InAl5PAs5 (Pmm2) was studied in SevenNet-l3i5+D3(BJ) (machine-learned potential), where its bulk modulus equals 70 GPa. WMo4Ge3 (I4/mcm) was studied in PET-MAD-S 1.6 (machine-learned potential), where its bulk modulus equals 202 GPa. Within PBEsol, FeIr3 (Pm-3m) (cell parameters taken from UIr3) is found to have a bulk modulus of 123 GPa. Within PBEsol, Mg6MnO8 (Fm-3m) is found to have a bulk modulus of 148 GPa. Within MACE-MPA-0 (machine-learned potential), MgLa2CoCu (P4/mmm) is found to have a bulk modulus of 38 GPa. TiFeIr6 (P-6m2) was studied in r²SCAN (remark: not the ground state), where its bulk modulus equals 308 GPa. Within HSE06, CsCl-type PdIn is found to have a bulk modulus of 128 GPa. La2MnCo3P4 (P-4m2) (cell parameters taken from La2MnIr3P4) was studied in PBEsol, where its bulk modulus equals 85 GPa. BaPbTe2 (P4/mmm) was studied in PET-OMAD-S (machine-learned potential), where its bulk modulus equals 37 GPa. FeCo3 (I4/mmm) was studied in PBEsol, where its bulk modulus equals 230 GPa. Within HSE06, ZnIn2Se4 (P-42m) is found to have a bulk modulus of 37 GPa. As measured, unstrained MgGeO3 (perovskite, Pnma) has a bulk modulus of 229 GPa. Within r²SCAN, MgGeO3 (Pnma) (on the lattice of MgSiO3) is found to have a bulk modulus of 353 GPa. Within PBEsol, CoRh4Ni2Cu (P4mm) (cell parameters taken from CoPt4Ni2Cu) is found to have a bulk modulus of 171 GPa. Within MACE-MPA-0 (machine-learned potential), Nb2Mo3 (R-3m) is found to have a bulk modulus of 272 GPa. Within N12, HfTiNbPb (P4mm) is found to have a bulk modulus of 120 GPa. GaAl3SbAs3 (P3m1) was studied in PBEsol, where its bulk modulus equals 65 GPa. Within MACE-MPA-0 (machine-learned potential), Au5PbGe (P4/mmm) is found to have a bulk modulus of 83 GPa. Within MACE-MPA-0 (machine-learned potential), CaSbAsO6 (P312) is found to have a bulk modulus of 109 GPa. Within SevenNet-l3i5 (machine-learned potential), As4Te3 (R-3m) is found to have a bulk modulus of 23 GPa. NiFe2TiO6 (R3) was studied in r²SCAN (remark: doubtful), where its bulk modulus equals 208 GPa. Fe2PtNi9 (Cmmm) was studied in EAM (force field), where its bulk modulus equals 179 GPa. Hf3GeN2 (P63/mmc) was studied in MACE-MPA-0 (machine-learned potential), where its bulk modulus equals 194 GPa. Ba2SrPbS4 (P2/m) was studied in PBEsol, where its bulk modulus equals 51 GPa. Au4B (R-3m) was studied in PET-OMAD-S (machine-learned potential), where its bulk modulus equals 150 GPa.